Computed values

compound; space group; theory; result
AlGe2Sc; #123; r²SCAN; "average Bader volume per Sc atom 11.2 Å³; average Bader volume per Al atom 14.1 Å³; average Bader volume per Ge atom 22.4 Å³"
Y2Cu3Au; Imm2; r²SCAN; "average Bader volume per Y atom 16.0 Å³; average Bader volume per Cu atom 19.2 Å³; average Bader volume per Au atom 27.7 Å³"
MgMn4O8; #166; r2SCAN+U; "average Bader volume per Mg atom 4.5 Å³; average Bader volume per Mn atom 7.8 Å³; average Bader volume per O atom 14.1 Å³"
BaAu2ZnIn; I-4m2; r²SCAN; "average Bader volume per Ba atom 26.7 Å³; average Bader volume per Au atom 28.7 Å³; average Bader volume per Zn atom 17.6 Å³; average Bader volume per In atom 21.8 Å³"
BaH4Pd; #63; r²SCAN; "average Bader volume per Ba atom 24.8 Å³; average Bader volume per Pd atom 19.1 Å³; average Bader volume per H atom 7.5 Å³"
C2H7I3N2O2; #14; r2SCAN+rVV10; "average Bader volume per C atom 6.7 Å³; average Bader volume per H atom 3.7 Å³; average Bader volume per O atom 17.1 Å³; average Bader volume per N atom 14.8 Å³; average Bader volume per I atom 48.4 Å³"
MgPdAl3; Pnma; r²SCAN; "average Bader volume per Mg atom 7.4 Å³; average Bader volume per Pd atom 34.7 Å³; average Bader volume per Al atom 15.3 Å³"
La4P5Th; #87; r2SCAN+rVV10; "average Bader volume per La atom 22.3 Å³; average Bader volume per Th atom 23.1 Å³; average Bader volume per P atom 31.6 Å³"
Pt3Ta; #11; r²SCAN; "average Bader volume per Ta atom 11.8 Å³; average Bader volume per Pt atom 16.9 Å³"
F12K2MgPd3; #12; r²SCAN; "average Bader volume per K atom 22.3 Å³; average Bader volume per Mg atom 4.4 Å³; average Bader volume per Pd atom 13.0 Å³; average Bader volume per F atom 15.3 Å³"
Ba5Bi5O13; #5; r²SCAN; "average Bader volume per Ba atom 24.7 Å³; average Bader volume per Bi atom 19.4 Å³; average Bader volume per O atom 15.4 Å³"
AgAu2Pd; #123; r²SCAN; "average Bader volume per Pd atom 15.9 Å³; average Bader volume per Ag atom 15.0 Å³; average Bader volume per Au atom 18.0 Å³"
Sr2Cu4ZnGe3; P-4m2; r²SCAN; "average Bader volume per Sr atom 17.9 Å³; average Bader volume per Cu atom 16.4 Å³; average Bader volume per Zn atom 16.6 Å³; average Bader volume per Ge atom 21.7 Å³"
B4Co11Ho3; #191; r²SCAN; "average Bader volume per Ho atom 14.3 Å³; average Bader volume per Co atom 12.1 Å³; average Bader volume per B atom 8.3 Å³"
F5FeSr; #71; r2SCAN+U; "average Bader volume per Sr atom 17.7 Å³; average Bader volume per Fe atom 7.2 Å³; average Bader volume per F atom 17.1 Å³"
Au2Hg2InLa3Pd; #38; r²SCAN; "average Bader volume per La atom 22.5 Å³; average Bader volume per Pd atom 21.5 Å³; average Bader volume per Au atom 28.5 Å³; average Bader volume per Hg atom 26.8 Å³; average Bader volume per In atom 23.8 Å³"
B12BrCs3H12; #166; r²SCAN; "average Bader volume per Cs atom 38.1 Å³; average Bader volume per B atom 6.7 Å³; average Bader volume per H atom 11.3 Å³; average Bader volume per Br atom 44.4 Å³"
Cu3IrSc4; #123; r²SCAN; "average Bader volume per Sc atom 11.0 Å³; average Bader volume per Ir atom 28.3 Å³; average Bader volume per Cu atom 20.9 Å³"
MgPd6Te; #123; r²SCAN; "average Bader volume per Mg atom 5.5 Å³; average Bader volume per Pd atom 17.1 Å³; average Bader volume per Te atom 18.3 Å³"
Cu3O4Sn; #121; r2SCAN+U; "average Bader volume per Cu atom 12.5 Å³; average Bader volume per Sn atom 12.9 Å³; average Bader volume per O atom 13.0 Å³"
MgPd4Zr3; #139; r²SCAN; "average Bader volume per Mg atom 5.6 Å³; average Bader volume per Zr atom 14.6 Å³; average Bader volume per Pd atom 23.5 Å³"
ThTl3; #221; r²SCAN; "average Bader volume per Th atom 25.7 Å³; average Bader volume per Tl atom 28.4 Å³"
CrGaIr2; #139; r²SCAN; "average Bader volume per Ir atom 17.8 Å³; average Bader volume per Cr atom 9.1 Å³; average Bader volume per Ga atom 10.2 Å³"
GdInSe3Zn; #63; r2SCAN+rVV10; "average Bader volume per Gd atom 17.1 Å³; average Bader volume per Zn atom 13.9 Å³; average Bader volume per In atom 28.6 Å³; average Bader volume per Se atom 33.2 Å³"